r²SCAN gives AlPO3 (R3) a total magnetic moment per atom of 0.0 μB/atom.

GGA-PBEsol predicts that Fe7Co3Al10 (P2/m) (remark: the magnetic order is undecided) has a total magnetic moment per atom of 0.2 μB/atom.

BEEF-vdW gives Ti3Fe3N (Fd-3m) a total magnetic moment per atom of 0.6 μB/atom.

r2SCAN+rVV10 predicts that LaAg3SnO5 (I4/mmm) has a total magnetic moment per atom of 0.0 μB/atom.

r2SCANh gives Sr27Se20S6 (Fm-3m) a total magnetic moment per atom of 0.0 μB/atom.

r2SCAN+rVV10 gives Bi2Sb3P3 (C2/m) a total magnetic moment per atom of 0.0 μB/atom.

r2SCAN+rVV10 predicts that NaInSe2 (R-3m) has a total magnetic moment per atom of 0.0 μB/atom.

r²SCAN predicts that HfNbCu2 (P4mm) has a total magnetic moment per atom of 0.0 μB/atom.

r²SCAN gives LuSc3Mo2N6 (C222) a total magnetic moment per atom of 0.0 μB/atom.

r²SCAN predicts that Ti2MoCr (P4/nmm) (remark: the magnetic order is undecided) has a total magnetic moment per atom of 0.0 μB/atom.

r2SCAN+U predicts that PbMn2F6 (Pmn2_1) has a total magnetic moment per atom of 0.0 μB/atom.

r²SCAN predicts that ZrMo2O5 (C2) has a total magnetic moment per atom of 0.0 μB/atom.

r2SCAN+rVV10 gives RuV2O7 (Pa-3) a total magnetic moment per atom of 0.2 μB/atom.

r²SCAN gives Mg3B2N4 (P2_1/m) a total magnetic moment per atom of 0.0 μB/atom.

HSE06+D3 predicts that ZrN2O5 (P-1) has a total magnetic moment per atom of 0.0 μB/atom.

r²SCAN gives SrMn2Ge (P6_3/mmc) a total magnetic moment per atom of 0.0 μB/atom.

GGA-PBEsol gives Fe2Co5Ga (P4/mmm) a total magnetic moment per atom of 1.6 μB/atom.

r²SCAN gives K2Mn3AlGe4 (P4/nmm) a total magnetic moment per atom of 0.0 μB/atom.

r2SCAN+rVV10 predicts that Ho2CrO2S4 (P21/m) (remark: 4f moments left out) has a total magnetic moment per atom of 0.0 μB/atom.

r²SCAN predicts that NaMg4 (P-3) has a total magnetic moment per atom of 0.0 μB/atom.

r2SCAN+rVV10 gives PtCuGe2 (Pnnm) a total magnetic moment per atom of 0.0 μB/atom.

r2SCAN0 predicts that MgO (Fm-3m) has a total magnetic moment per atom of 0.0 μB/atom.

r²SCAN predicts that Sc3In2N5 (C2/m) has a total magnetic moment per atom of 0.0 μB/atom.

r2SCAN+rVV10 predicts that sapphire (Al2O3) has a total magnetic moment per atom of 0.0 μB/atom.

r²SCAN gives PtAu2ZrO5 (Pmn2_1) a total magnetic moment per atom of 0.0 μB/atom.

r2SCAN+U+rVV10 gives CrRuSbO7 (Pc) a total magnetic moment per atom of 0.3 μB/atom.

r2SCAN+rVV10 gives Si2O3I2 (C2) a total magnetic moment per atom of 0.0 μB/atom.

r²SCAN gives MnPdGa (P6_3/mmc) a total magnetic moment per atom of 1.4 μB/atom.

r²SCAN predicts that Ca3RuInP4 (Cmc2_1) has a total magnetic moment per atom of 0.0 μB/atom.

r²SCAN predicts that Ta4B3 (I41/amd) has a total magnetic moment per atom of 0.0 μB/atom.

r²SCAN predicts that La6NbNi (Pmma) (remark: the magnetic order is undecided) has a total magnetic moment per atom of 0.1 μB/atom.

r²SCAN predicts that VCoRuSi (F-43m) has a total magnetic moment per atom of 0.5 μB/atom.